Calculated properties

MACE-MPA-0 (machine-learned potential) predicts that ordered IrGe0.25Si0.75 (#146) has an E_form of -0.48 eV per atom. SevenNet-l3i5 (machine-learned potential) predicts that Fe2RuPb (Fm-3m) has an E_form of 0.54 eV per atom.